Task: estimate the DFT-PBEsol result for the Ta_Hf defect (site 1 of 2) in MoHf2SiC4 in #156 (1-in-8 replacement).
Answer: substitutional energy 0.5 eV

Task: estimate the DFT-PBEsol result for the Cr_Mo defect (site 1 of 3) in CoRu6Mo3 in #156 (doped with 16.7% chromium).
Answer: spin polarization P close to the Fermi level -1.93 % and largest on-site spin moment 1.304 μ_B

Q: What does PET-OMat-S (machine-learned potential) give for Al4SbAs3 in #215?
A: The incompressibility is 62 GPa.

Task: estimate the DFT (r2SCAN) result for GaAlAs2(010) surface in #8 (4.0-Å-thick slab) (remark: doubtful: it includes the strain energy of another functional's geometry).
Answer: surface energy γ 0.6 J/m2

Task: estimate the AM05 result for Bi4Se3SI4 in #6 (remark: doubtful: it relaxed to a cell whose proportions differ from the given one's by over 8%).
Answer: hole conductivity effective mass (directional harmonic mean) 1.211 m₀ and excess enthalpy over a mechanical mixture of Pnma BiSI and Pnma BiSeI 1.064 meV per atom

Q: What does DFT-PBEsol give for 2H-gallium monoarsenide(10-10) surface (13.8-Å-thick slab)?
A: The nearest-neighbor distance averaged over all atoms is 2.424 Å, the z_max − z_min of the slab's atomic positions is 12.03 Å and the closest atom–atom distance is 2.360 Å.

Experimentally, CoFe (Pm-3m) has an ordered moment of 2.9 μB (for Fe).
Q: What does DFT-PBE give for CoFe in Pm-3m?
A: The electronic density of states near the Fermi level (within about 0.2 eV) is 0.721 states/eV per atom, the spin polarization P close to the Fermi level is -62.51 % and the largest on-site spin moment is 2.730 μ_B.

Task: estimate the DFT-PBEsol result for SnMg2GeO6 in #146.
Answer: average ε_∞ 4.075, long-wavelength index of refraction (isotropic average) 2.019 and birefringence n_∥ − n_⊥ relative to the optic axis 0.013

Task: estimate the DFT-PBE result for the Fe_Al defect in Al2Ti4CN in #164 (1-in-8 replacement) (remark: doubtful).
Answer: unit-cell edge length a 3.023 Å, c 13.58 Å, average distance from the dopant site to its 12 nearest neighbors 2.905 Å and relative change in volume per atom -1.196 %

Task: estimate the PET-OMat-S (machine-learned potential) result for AgInTe2(100) surface in #113 (14.7-Å-thick slab).
Answer: surface energy γ -0.1 J/m2

Q: What does rev-vdW-DF2 give for ScGeSbTeSe3 in #6?
A: The excess enthalpy over a mechanical mixture of R3m ScGeSbTe4 and R3m ScGeSbSe4 is -21.37 meV per atom.

Q: What does PW91 give for Ag3Pt in #221?
A: The electronic density of states near the Fermi level (within about 0.2 eV) is 0.323 states/eV per atom and the average v_F is 8.698 10⁵ m/s.

Task: estimate the DFT (r2SCAN) result for a slab cut parallel to the (001) plane of tritantalum pentanitride (approximately 10 Å thick).
Answer: theoretical direct band gap 1.717 eV

Q: What does HSEsol give for ZnAlInO4(11-20) surface in #160 (6.6-Å-thick slab)?
A: The E_vac − E_CBM is 4.1 eV.

Q: What does vdW-DF2 give for FeMo2 in #69?
A: The net spin moment is 0.7 μB per atom.

Task: estimate the DFT-PBEsol result for the V_S^{0} defect (site 3 of 3) in Cd4S3Se in #156 (32-atom cell, chemical potentials of the pure elements).
Answer: E_form 2.7 eV

Q: What does DFT-PBEsol give for the Sn_Al defect in Al2Zr5C3 in #166 (doped with 16.7% tin)?
A: The unit-cell edge length a is 3.308 Å, the c is 51.48 Å, the average distance from the dopant site to its 12 nearest neighbors is 3.186 Å and the relative change in volume per atom is 0.412 %.

Q: What does SevenNet-0 (machine-learned potential) give for the V_N^{0} defect (next to 3 Ge and 1 Si) in SnGe4SiN8 in #12 (28-atom cell, chemical potentials of the pure elements)?
A: The E_form is 1.6 eV.

Q: What does HSE06@PBE give for an ultrathin sheet of AuLiI4 in #14 (1-layer-thick film)?
A: The theoretical direct band gap is 1.606 eV.

Task: estimate the PET-OMAD-S (machine-learned potential) result for the He_i^{0} defect in SnPb4Se2Te3 in #8 (30-atom cell, chemical potentials of the pure elements).
Answer: E_form 0.8 eV

Experiment gives TaSi2 (P6222) a work function of 4.71 eV (298 K).
Task: estimate the PW91 result for the (0001) surface of C40 TaSi2 in P6422 (6.6 Å film).
Answer: electron work function 4.1 eV

Q: What does DFT (LDA) give for Co2Mn in #164 (remark: doubtful: it includes the strain energy of another functional's geometry)?
A: The formation energy from the elements is 0.0 eV per atom.

Q: What does vdW-DF-cx give for SnCu3(0001) surface in #194 (8.5-Å-thick slab)?
A: The electron work function is 4.5 eV.

Task: estimate the HSE06@PBE result for AgKBr2(10-10) surface in #164 (7.3-Å-thick slab).
Answer: theoretical direct band gap 3.670 eV